Calculated properties

FeIr3 intermetallic in Pm-3m, Cu substitutional on Fe (Cu_Fe), 1 in 8 by PBEsol+DMFT → largest local d moment surviving at long times in the paramagnet 1.157 μB, largest instantaneous d-electron local moment 2.163 μB
MnFe2Pt2Ni5 intermetallic in P4/mmm, Au substitutional on Ni (Au_Ni) (next to 4 Fe, 4 Ni and 4 Pt), 20% Au by PBEsol+DMFT → largest local d moment surviving at long times in the paramagnet 3.384 μB, largest instantaneous d-electron local moment 3.571 μB
Pd4Ni intermetallic, slab cut parallel to the (001) plane, about 9 Å thick ({100} on the underlying cubic axes), with Li for the outermost Pd by PBEsol+DMFT → largest local d moment surviving at long times in the paramagnet 0.627 μB, largest instantaneous d-electron local moment 1.034 μB, mass enhancement factor 3.466
Ir2RhCo4Ni intermetallic in P4/mmm by PBEsol+DMFT → largest local d moment surviving at long times in the paramagnet 0.489 μB, largest instantaneous d-electron local moment 1.578 μB
delta-Al3Ni2 in P-3m1 by PBEsol+DMFT → largest local d moment surviving at long times in the paramagnet 0.024 μB, largest instantaneous d-electron local moment 0.937 μB, mass enhancement factor 1.101
iron cobalt boride (FeCo3B2) in Fmm2 by PBEsol+DMFT → largest local d moment surviving at long times in the paramagnet 1.463 μB, largest instantaneous d-electron local moment 2.160 μB, mass enhancement factor 2.243
Pd9NiSn2 intermetallic in P4/mmm, Cd substitutional on Pd (Cd_Pd) (site 2 of 4), 11.1% Cd by PBEsol+DMFT (remark: doubtful: differences from other cells or methods may come from unequal k-meshes, smearings or other settings) → largest local d moment surviving at long times in the paramagnet 0.849 μB
Ru2Ge3 in P-4c2 by PBEsol+DMFT → largest local d moment surviving at long times in the paramagnet 0.024 μB, largest instantaneous d-electron local moment 1.459 μB
chromium nickel germanide (CrNiGe) in Cmcm, neutral Ge-on-Cr antisite defect (Ge_Cr), 24-atom cell by PBEsol+DMFT → largest local d moment surviving at long times in the paramagnet 2.233 μB, largest instantaneous d-electron local moment 2.871 μB
TiNbTaBa3O9 in P3m1 by PBEsol+DMFT → largest local d moment surviving at long times in the paramagnet 0.324 μB, largest instantaneous d-electron local moment 1.500 μB, mass enhancement factor 1.325
MnCN2 (manganese carbodiimide) in R-3m, O substitutional on N (O_N), 1 in 16 by PBEsol+DMFT → largest local d moment surviving at long times in the paramagnet 4.758 μB, largest instantaneous d-electron local moment 4.783 μB
calcium manganese tin selenide (Ca2MnSnSe4) in P2/m, neutral Mn vacancy (V_Mn), 32-atom cell by PBEsol+DMFT → largest local d moment surviving at long times in the paramagnet 4.836 μB, largest instantaneous d-electron local moment 4.852 μB
HT-PtTiGe, (001) surface plane, 3.7 Å film by PBEsol+DMFT → largest local d moment surviving at long times in the paramagnet 0.524 μB, largest instantaneous d-electron local moment 1.693 μB, mass enhancement factor 1.439
TaMnIrRh intermetallic in I-4m2 by PBEsol+DMFT → largest local d moment surviving at long times in the paramagnet 3.022 μB, largest instantaneous d-electron local moment 3.324 μB
La2MnPt4Si3 in P-4m2, neutral La interstitial, 30-atom cell by PBEsol+DMFT (remark: not the ground state) → largest local d moment surviving at long times in the paramagnet 3.669 μB, largest instantaneous d-electron local moment 3.807 μB
tantalum niobium manganese boride (TaNbMnB4) in Imm2, (010) surface plane, 6.4 Å film by PBEsol+DMFT → largest local d moment surviving at long times in the paramagnet 3.271 μB, largest instantaneous d-electron local moment 3.489 μB
SrNiO3 in Pm-3m by PBEsol+DMFT → largest local d moment surviving at long times in the paramagnet 0.086 μB, largest instantaneous d-electron local moment 1.208 μB
manganese carbide (Mn4C) in Pm-3m by PBEsol+DMFT → largest local d moment surviving at long times in the paramagnet 3.832 μB, largest instantaneous d-electron local moment 3.939 μB
alpha-nickel molybdate, Ti substitutional on Mo (Ti_Mo) (site 1 of 2), 1 in 4 by PBEsol+DMFT → largest local d moment surviving at long times in the paramagnet 1.816 μB, largest instantaneous d-electron local moment 1.877 μB
Ti3Ag4 in I4/mmm, neutral Ag-on-Ti antisite (next to 6 Ag and 8 Ti), 35-atom cell by PBEsol+DMFT → largest local d moment surviving at long times in the paramagnet 0.672 μB, largest instantaneous d-electron local moment 1.785 μB
Co2PdAu6 in C2/m by PBEsol+DMFT → largest local d moment surviving at long times in the paramagnet 1.879 μB, largest instantaneous d-electron local moment 1.968 μB
strontium rhodium oxide (SrRh2O6) in P-31m by PBEsol+DMFT → largest local d moment surviving at long times in the paramagnet 0.468 μB, largest instantaneous d-electron local moment 1.542 μB
Co3AuSn2 intermetallic in P-3m1, (10-10) surface plane, 3.7 Å film by PBEsol+DMFT → largest local d moment surviving at long times in the paramagnet 1.613 μB, largest instantaneous d-electron local moment 1.869 μB, mass enhancement factor 5.931
FePt4Pd4 intermetallic in I4/mmm, neutral Pd vacancy (V_Pd), 27-atom cell by PBEsol+DMFT → largest local d moment surviving at long times in the paramagnet 2.953 μB, largest instantaneous d-electron local moment 3.087 μB
beta-Ge3N4 in P63/m, Cu substituting for Ge, 1 in 18 by PBEsol+DMFT → largest local d moment surviving at long times in the paramagnet 0.057 μB, largest instantaneous d-electron local moment 0.444 μB
MnFe3Ni2 intermetallic in C2/m, (001) surface plane, 5.2 Å film by PBEsol+DMFT → largest local d moment surviving at long times in the paramagnet 3.673 μB, largest instantaneous d-electron local moment 3.798 μB
CrPt2Al intermetallic in P4/mmm, Ga substitutional on Al (Ga_Al), 12.5% Ga by PBEsol+DMFT → largest local d moment surviving at long times in the paramagnet 3.905 μB, largest instantaneous d-electron local moment 4.058 μB
Al2MnWO8 in Cmmm by PBEsol+DMFT → largest local d moment surviving at long times in the paramagnet 2.952 μB, largest instantaneous d-electron local moment 3.153 μB
FeZn13 in C2/m by PBEsol+DMFT → largest local d moment surviving at long times in the paramagnet 0.320 μB, largest instantaneous d-electron local moment 1.639 μB
Sc2CoGa in Fm-3m, neutral Co vacancy, 32-atom cell by PBEsol+DMFT (remark: not the ground state) → largest local d moment surviving at long times in the paramagnet 1.420 μB, largest instantaneous d-electron local moment 1.771 μB
kapellasite (H6Cu3ZnO6Cl2), Fe substitutional on Cu (Fe_Cu), 1 in 6 by PBEsol+DMFT → largest local d moment surviving at long times in the paramagnet 3.814 μB, largest instantaneous d-electron local moment 3.837 μB
Mn2CoSn intermetallic in F-43m by PBEsol+DMFT → largest local d moment surviving at long times in the paramagnet 3.099 μB, largest instantaneous d-electron local moment 3.348 μB